* cubic In₃Sn in Pm3̄m, no. 221, (111) slab, 5.4 Å thick: r2SCAN (remark: doubtful) density of states within about 0.2 eV of the Fermi level 0.381 states/eV per atom
* monoclinic Pt₅Cu in C2/m, no. 12, (100) slab, 5.8 Å thick: MACE-MPA-0 (machine-learned potential) surface energy 1.8 J/m²